According to r2SCAN+rVV10, a surface O atom (bonded to H and Hf, and to Zn of the adsorbate; donating an H bond to O; 0.1 Å below the adsorbate-free surface's top heavy atom) beside the adsorbed product of the step O-H* + ZnEt2 → O-ZnEt* + C2H6 on amorphous HfO<sub>2</sub> with 6.7 OH groups/nm² (surface coverage 0.84 nm⁻²) (remark: one small patch, and a learned potential made the glass; the product may have lower forms) has an O–H bond length of 0.98 Å, an O–Hf bond length of 2.10 Å, an interatomic distance of the O-Zn bond (substrate to adsorbate) of 2.00 Å and a d(H···O) of the donated H-bond of 1.86 Å.